Compound  Symmetry  System  Functional  Result
2H-SiC  P6$_{3}$mc  (11$\bar{2}$0) surface, 7.7-Å-thick slab passivated with hydrogen  DFT-LDA  electron affinity 2.38 eV
monoclinic Mo$_{6}$C$_{5}$  C2/m  (110) surface, 13.2 Å thin film  SevenNet-l3i5 (machine-learned potential)  surface energy 2.09 J/m2